SiC [P63/mmc], at 10 GPa / r2SCAN / density of states within about 0.2 eV of the Fermi energy: 0.062 states/eV per atom / ΔH relative to the zinc blende (B3) phase: 738.9 meV/atom
rhombohedral B6N5P [R32] / HSE06@PBE / theoretical smallest direct gap: 2.794 eV
ZnSiO3 [R32], +3.6% uniaxial strain along [0001] / PBE / mean strain normal to the load axis: -0.626 %
B1 LiBr / SCAN / GH: 19.17 GPa / modulus of elasticity (Hill average): 47.08 GPa / elastic stiffness c11: 51.07 GPa / elastic stiffness c12: 17.71 GPa / elastic stiffness c44: 21.04 GPa; vs experiment: shear modulus = 15.06 GPa (rock salt, 295 K, Hill average of single-crystal elastic constants, ultrasonic pulse), Young's modulus = 37.67 GPa (NaCl structure, polycrystal, 298 K, Voigt-Reuss-Hill average of single-crystal constants, from single-crystal elastic constants), C11 = 39.4 GPa (rocksalt), C12 = 18.7 GPa (NaCl structure, single crystal, 298 K, adiabatic, ultrasonic), C44 = 19.1 GPa (rock salt, single crystal)